Simulation summary

At the r2SCAN molecular dynamics level, a recoiling N atom in BN (boron nitride) in F-43m, #216 (184-atom simulation box at 0 K, one trajectory at recoil energy 29.7 eV, 4 bonded B neighbours, knock-on direction tilted approx. 3° from [100] and 52° from the direction towards one of them, N atom 3.6 Å forward along the recoil axis and 0.2 Å off it) shows a number of vacant B sites left of 0.00, a number of vacant N sites left of 1, a number of atoms left out of place (interstitial, shifted or on another element's site) of 2, a number of atoms that took a like atom's site of 0.00 and a final distance of the struck atom from its site of 3.0 Å.